Simulation summary

Calculations on a Ga atom (bonded to 5 O; 2.28 Å from the defect) at interstitial H (charge -1; as a hydroxyl; nearest metals Ga at 2.3 Å, Ga at 2.3 Å, Zn at 2.4 Å, Zn at 2.5 Å and In at 3.2 Å) in InGaZnO$_{4}$ (amorphous, quench rate = 270 K/ps) with r2SCAN (remark: not checked against measurements; a learned potential made the glass; metals trap two of the electrons, and in HSE06 such forms are almost never as stable as charge +1; includes a lasting rearrangement of the glass; without the cell's charged background, about 0.2 eV higher per unit of positive charge; with the core hole its sign may differ) yield an initial-state Ga 1s core-level shift (CLS) from the mean Ga binding energy in the defect-free film of 0.11 eV and an initial-state ΔBE(Ga 1s) vs. the same atom without the defect of 0.39 eV.